{"formula": "isolated Zn adatom at the B-type step (triangular microfacet) on Hf(0001)", "xc": "RPBE", "remark": "the same calculation in r2SCAN+rVV10 missed its lab check on barriers", "diffusion barrier for hops on the terrace above the step [eV]": 0.192, "activation energy for step descent via the exchange mechanism, starting at the upper edge [eV]": 0.738, "excess energy of the exchange-descent transition state over the terrace-diffusion transition state [eV]": 0.588}
{"formula": "isolated Ag adatom at the B-type step (triangular microfacet) on Zr(0001)", "xc": "r2SCAN+rVV10", "remark": "this method missed its lab check on barriers; the slab's magnetism may be an artefact", "diffusion barrier for hops on the terrace above the step [eV]": 0.085, "hopping activation energy along the base of the step [eV]": 0.318, "hopping barrier for interlayer transport down the step, measured from the upper-edge site [eV]": 0.678, "Schwoebel barrier for hopping over the step edge (descent saddle less terrace saddle) [eV]": 0.605, "activation energy for step descent via the exchange mechanism, starting at the upper edge [eV]": 0.455, "excess energy of the exchange-descent transition state over the terrace-diffusion transition state [eV]": 0.382}
{"formula": "a single Ir adatom at a close-packed step of Ni(100)", "xc": "r2SCAN+rVV10", "remark": "this method missed its lab check on barriers; the adatom is metastable, as it's lower once it enters or rearranges the surface", "diffusion barrier for hops on the terrace above the step [eV]": 1.173, "hopping activation energy along the base of the step [eV]": 0.638, "hopping barrier for interlayer transport down the step, measured from the upper-edge site [eV]": 1.779, "Schwoebel barrier for hopping over the step edge (descent saddle less terrace saddle) [eV]": 0.767, "activation energy for step descent via the exchange mechanism, starting at the upper edge [eV]": 0.743, "excess energy of the exchange-descent transition state over the terrace-diffusion transition state [eV]": -0.270}
{"formula": "single Ti atom adsorbed at an A-type, square-microfaceted step of Ir(111)", "xc": "r2SCAN+rVV10", "remark": "this method missed its lab check on barriers", "diffusion barrier for hops on the terrace above the step [eV]": 0.427, "hopping activation energy along the base of the step [eV]": 0.722, "hopping barrier for interlayer transport down the step, measured from the upper-edge site [eV]": 0.766, "Schwoebel barrier for hopping over the step edge (descent saddle less terrace saddle) [eV]": 0.525, "activation energy for step descent via the exchange mechanism, starting at the upper edge [eV]": 0.840, "excess energy of the exchange-descent transition state over the terrace-diffusion transition state [eV]": 0.599}
{"formula": "isolated In adatom at the B-type step (triangular microfacet) on Pt(111)", "xc": "GGA-PBEsol", "remark": "the same calculation in r2SCAN+rVV10 missed its lab check on barriers", "diffusion barrier for hops on the terrace above the step [eV]": 0.119, "hopping activation energy along the base of the step [eV]": 0.296, "hopping barrier for interlayer transport down the step, measured from the upper-edge site [eV]": 0.220, "Schwoebel barrier for hopping over the step edge (descent saddle less terrace saddle) [eV]": 0.159, "activation energy for step descent via the exchange mechanism, starting at the upper edge [eV]": 0.829, "excess energy of the exchange-descent transition state over the terrace-diffusion transition state [eV]": 0.768}
{"formula": "isolated Rh adatom at the B-type step (triangular microfacet) on Ag(111)", "xc": "GGA-PBEsol", "remark": "the same calculation in r2SCAN+rVV10 missed its lab check on barriers; the adatom is metastable, as it's lower once it enters or rearranges the surface", "diffusion barrier for hops on the terrace above the step [eV]": 0.040, "hopping activation energy along the base of the step [eV]": 0.485, "hopping barrier for interlayer transport down the step, measured from the upper-edge site [eV]": 0.894, "Schwoebel barrier for hopping over the step edge (descent saddle less terrace saddle) [eV]": 0.770, "activation energy for step descent via the exchange mechanism, starting at the upper edge [eV]": 0.008, "excess energy of the exchange-descent transition state over the terrace-diffusion transition state [eV]": -0.116}
{"formula": "a single Sn adatom at a B step (with a triangular microfacet) of Pd(111)", "xc": "r2SCAN+rVV10", "remark": "this method missed its lab check on barriers; the slab's magnetism may be an artefact", "diffusion barrier for hops on the terrace above the step [eV]": 0.143, "hopping activation energy along the base of the step [eV]": 0.475, "hopping barrier for interlayer transport down the step, measured from the upper-edge site [eV]": 0.712, "Schwoebel barrier for hopping over the step edge (descent saddle less terrace saddle) [eV]": 0.657, "activation energy for step descent via the exchange mechanism, starting at the upper edge [eV]": 0.212, "excess energy of the exchange-descent transition state over the terrace-diffusion transition state [eV]": 0.157}
{"formula": "Al/Al(111), single adatom at an A-type step with alternating Al and Ag edge atoms", "xc": "RPBE", "remark": "the same calculation in r2SCAN+rVV10 missed its lab check on barriers; the adatom is metastable, as it's lower once it enters or rearranges the surface; the added element's arrangement is assumed", "diffusion barrier for hops on the terrace above the step [eV]": 0.030, "hopping activation energy along the base of the step [eV]": 0.366, "hopping barrier for interlayer transport down the step, measured from the upper-edge site [eV]": 0.383, "Schwoebel barrier for hopping over the step edge (descent saddle less terrace saddle) [eV]": 0.343, "activation energy for step descent via the exchange mechanism, starting at the upper edge [eV]": 0.029, "excess energy of the exchange-descent transition state over the terrace-diffusion transition state [eV]": -0.011}